First-principles data

[r2SCAN+rVV10] w-Al0.67Sc0.33N with 6.25% Ti and 2.08% compensating vacancies on the cation sublattice, cell and ions relaxed to zero stress, single Al28Sc16Ti3N48 SQS cell: mean Bader charge of Al = 2.50 e, mean Bader charge of Sc = 1.89 e, mean Bader charge of Ti = 2.04 e, mean Bader charge of N = -2.21 e
[r2SCAN+rVV10] wurtzite AlN with 16.7% B on the cation sublattice, (0001) film, 0% epitaxial strain, one Al40B8N48 SQS supercell: mean Bader charge of Al = 2.50 e, mean Bader charge of B = 2.19 e, mean Bader charge of N = -2.45 e
[r2SCAN+rVV10] planar-constrained hexagonal h-Al0.75Sc0.25N with 16.7% of the cations replaced by Y, cell and ions relaxed to zero stress, single Al28Sc12Y8N48 SQS cell: mean Bader charge of Al = 2.49 e, mean Bader charge of Y = 1.96 e, mean Bader charge of Sc = 1.89 e, mean Bader charge of N = -2.25 e
[r2SCAN+rVV10] 3.12 cat.% Al + 3.12 cat.% Sc co-doped tetragonal ZrO2 (P42/nmc) with compensating O vacancies on 1.56% of O sites, cell and ions relaxed to zero stress, single Zr30AlScO63 SQS cell: mean Bader charge of Al = 2.58 e, mean Bader charge of Zr = 2.69 e, mean Bader charge of Sc = 2.12 e, mean Bader charge of O = -1.36 e
[r2SCAN+rVV10] planar-constrained hexagonal h-AlN with 16.7% of the cations replaced by Y, lattice-matched in plane to wurtzite (0001), biaxially strained by -2%, one SQS supercell (Al40Y8N48): mean Bader charge of Al = 2.50 e, mean Bader charge of Y = 1.96 e, mean Bader charge of N = -2.41 e
[r2SCAN+rVV10] wz-Al0.75Sc0.25N:Mg,Si with 4.17% Mg and 4.17% Si as percentages of all cation sites, cell and ions relaxed to zero stress, single Al32Sc12Si2Mg2N48 SQS cell: mean Bader charge of Al = 2.50 e, mean Bader charge of Si = 3.14 e, mean Bader charge of Sc = 1.88 e, mean Bader charge of Mg = 1.69 e, mean Bader charge of N = -2.34 e
[r2SCAN+rVV10] zincblende AlN with 33.3% In cation substitution, cell and ions relaxed to zero stress, single Al32In16N48 SQS cell: mean Bader charge of Al = 2.49 e, mean Bader charge of In = 1.52 e, mean Bader charge of N = -2.17 e
[r2SCAN+rVV10] wurtzite Al0.67Sc0.33N with 8.33% La on the cation sublattice, (0001) film, -1% epitaxial strain, one Al28Sc16La4N48 SQS supercell: mean Bader charge of Al = 2.49 e, mean Bader charge of Sc = 1.87 e, mean Bader charge of La = 1.79 e, mean Bader charge of N = -2.22 e
[r2SCAN+rVV10] wz-AlN:Mg,Mo with 25% Mg and 8.33% Mo as percentages of all cation sites, cell and ions relaxed to zero stress, single Al32Mg12Mo4N48 SQS cell: mean Bader charge of Al = 2.49 e, mean Bader charge of Mo = 2.25 e, mean Bader charge of Mg = 1.70 e, mean Bader charge of N = -2.27 e
[r2SCAN+rVV10] rock salt Al0.67Sc0.33N with Y on 16.7% of the cation sites, stress-free, one quasi-random Al24Sc16Y8N48 cell: mean Bader charge of Al = 2.50 e, mean Bader charge of Sc = 1.89 e, mean Bader charge of Y = 1.96 e, mean Bader charge of N = -2.21 e
[r2SCAN+rVV10] halite-structured Al0.75Sc0.25N with a cation-site Be occupancy of 18.8% and compensating nitrogen vacancies making up 6.25% of the N sublattice, cell and ions relaxed to zero stress, single Al27Sc12Be9N45 SQS cell: mean Bader charge of Al = 2.52 e, mean Bader charge of Sc = 1.87 e, mean Bader charge of Be = 1.72 e, mean Bader charge of N = -2.36 e
[r2SCAN+rVV10] planar-constrained hexagonal h-Al0.75Sc0.25N with 8.33% of the cations replaced by Ga, lattice-matched in plane to wurtzite (0001), biaxially strained by +3%, one SQS supercell (Al32Sc12Ga4N48): mean Bader charge of Al = 2.52 e, mean Bader charge of Ga = 1.70 e, mean Bader charge of Sc = 1.87 e, mean Bader charge of N = -2.29 e
[r2SCAN+rVV10] zincblende AlN with 29.2% Sc cation substitution, cell and ions relaxed to zero stress, single Al34Sc14N48 SQS cell: mean Bader charge of Al = 2.48 e, mean Bader charge of Sc = 1.86 e, mean Bader charge of N = -2.30 e
[r2SCAN+rVV10] zinc blende Al0.67Sc0.33N with La on 4.17% of the cation sites, stress-free, one quasi-random Al30Sc16La2N48 cell: mean Bader charge of Al = 2.48 e, mean Bader charge of Sc = 1.86 e, mean Bader charge of La = 1.78 e, mean Bader charge of N = -2.24 e
[r2SCAN+rVV10] rock salt Al0.83Sc0.17N with Y on 4.17% of the cation sites, stress-free, one quasi-random Al38Sc8Y2N48 cell: mean Bader charge of Al = 2.53 e, mean Bader charge of Sc = 1.89 e, mean Bader charge of Y = 1.96 e, mean Bader charge of N = -2.40 e
[r2SCAN+rVV10] zinc blende Al0.83Sc0.17N with La on 8.33% of the cation sites, stress-free, one quasi-random Al36Sc8La4N48 cell: mean Bader charge of Al = 2.48 e, mean Bader charge of Sc = 1.86 e, mean Bader charge of La = 1.78 e, mean Bader charge of N = -2.32 e